Calculations on an isolated pair of neutral Nb and Tc atoms (lowest electronic state found, relative to the separate atoms) with scalar-relativistic MP2 (remark: not checked against measurements) yield a two-body interaction energy at 0.45 Å separation of 3561.4 eV, a two-body interaction energy at 0.5 Å separation of 2561.6 eV, a two-body interaction energy at 0.6 Å separation of 1440.4 eV, a two-body interaction energy at 0.7 Å separation of 859.5 eV, a two-body interaction energy at 0.8 Å separation of 513.7 eV and a two-body interaction energy at 0.9 Å separation of 300.5 eV. With scalar-relativistic LDA, we obtain for the isolated neutral Ar–Hg diatomic system (pair energy minus the sum of the isolated-atom energies, lowest state found) (remark: not checked against measurements) a two-body interaction energy at 0.3 Å separation of 8323.7 eV, a two-body interaction energy at 0.35 Å separation of 5607.1 eV, a two-body interaction energy at 0.4 Å separation of 3887.9 eV, a two-body interaction energy at 0.45 Å separation of 2757.9 eV, a two-body interaction energy at 0.5 Å separation of 2006.1 eV and a two-body interaction energy at 0.6 Å separation of 1134.4 eV.